Pd_6 cluster on the clean ZrN(100) surface, energetically preferred 3D or upright adsorption geometry by r2SCAN+rVV10 => d_min(Pd-Pd) in the cluster 2.64 Å, shortest interatomic distance to N in the surface 2.09 Å, sum of the Bader charges of the cluster atoms -2.14 e, net spin magnetization of the cluster by Hirshfeld partitioning 0.0 Bohr magnetons, cluster/support interaction energy with the isolated cluster kept at its adsorbed geometry (positive for attraction) 13.54 eV
Pd_3 cluster on the clean TaC(100) surface, most stable horizontal arrangement by r2SCAN+rVV10 => d_min(Pd-Pd) in the cluster 2.71 Å, shortest interatomic distance to C in the surface 1.99 Å, sum of the Bader charges of the cluster atoms -0.87 e, net spin magnetization of the cluster by Hirshfeld partitioning 0.0 Bohr magnetons, cluster/support interaction energy with the isolated cluster kept at its adsorbed geometry (positive for attraction) 9.10 eV
Pd_4 cluster supported on a MoSe2 monolayer, most stable horizontal arrangement by r2SCAN+rVV10 => d_min(Pd-Pd) in the cluster 2.79 Å, shortest interatomic distance to Se in the surface 2.36 Å, sum of the Bader charges of the cluster atoms 0.12 e, net spin magnetization of the cluster by Hirshfeld partitioning 0.0 Bohr magnetons, cluster/support interaction energy with the isolated cluster kept at its adsorbed geometry (positive for attraction) 5.79 eV